r²SCAN gives ordered Si0.5Sn0.5 (P6_3mc) a cell volume per atom of 27 Å³ per atom.
PBEsol predicts that Hf9TaNb2O3 (P-3m1) has a cell volume per atom of 17 Å³ per atom.
PET-MAD-S 1.6 (machine-learned potential) predicts that Y4AlCl5 (C2/m) has a cell volume per atom of 27 Å³ per atom.
r2SCAN+D3(BJ) gives RhPoAt (C2/m) a cell volume per atom of 30 Å³ per atom.
vdW-DF2 gives Sc4TaN5 (Immm) a cell volume per atom of 12 Å³ per atom.
HSE06 predicts that LaPdSiGe (Amm2) has a cell volume per atom of 20 Å³ per atom.
GFN1-xTB (tight binding) predicts that Si2Ge (P43212) has a cell volume per atom of 21 Å³ per atom.
OFR2 gives MgYAu2 (P4/mmm) a cell volume per atom of 20 Å³ per atom.
MACE-MPA-0 (machine-learned potential) predicts that Nb3As2P (Imm2) has a cell volume per atom of 17 Å³ per atom.
PBEsol predicts that AlGaS3 (Cc) has a cell volume per atom of 24 Å³ per atom.
EAM (force field) predicts that Co3AgCu3 (Cm) has a cell volume per atom of 13 Å³ per atom.
PBEsol predicts that ordered CdS0.75Te0.25 (R3m) has a cell volume per atom of 27 Å³ per atom.